Simulation summary

the reaction Ir(MeCp)(cod)* + O* → Ir(cyclo[C(CH2)CHCHCHCH])(cod)* + OH* on Ir(111) precovered with 5.0 O per nm², 1.61 nm² cell, cod: 1,5-cyclooctadiene by rev-vdW-DF2 => carbon-hydrogen distance in the activated complex (bond being broken) 1.45 Å, r(H···O) of the newly forming bond in the transition structure 1.16 Å, ν_imag of the transition state (magnitude, slab frozen) 1023 1/cm, net atomic Bader charges summed over the adsorbate in the transition state -0.14 e, zero-point energy correction to the forward activation energy -0.13 eV